When 1-octanethiol adsorbed on methylated amorphous SiO2 (a model of SiOCH), with 2.8 Si-CH3 and 1.4 OH per nm² (2.90 nm² cell, gas at 10 Pa) is calculated with transition-state theory on HSE06-D3(BJ)//r2SCAN+rVV10 (remark: not checked against measurements; one patch of a glass that a learned potential made; the slab may have a lower form), the common logarithm of the fraction of sites occupied by the intact molecule at equilibrium at 250 °C, disregarding reactions is -5.8.